CaCo₂O₂(PO₄)₂ in Fddd, orthorhombic
functional: r2SCAN+U
free-carrier plasma frequency: 1.68 eV
rms Fermi velocity ⟨v_F²⟩^(1/2): 2.38 ×10⁵ m/s
product of resistivity and mean free path: 47.8 ×10⁻¹⁶ Ω m²
minimum plasma energy ħω_p: 0.81 eV
maximum plasma energy ħω_p: 2.16 eV
ρλ product along the best axis: 35.3 ×10⁻¹⁶ Ω m²

Sr2Rh4SnGe3 in P-4m2
functional: r2SCAN
optical absorption per unit volume of a small spherical particle in water between 400 and 700 nm: 25 μm²/μm³
optical absorption per unit volume of a small spherical particle in water between 700 and 1350 nm: 5.5 μm²/μm³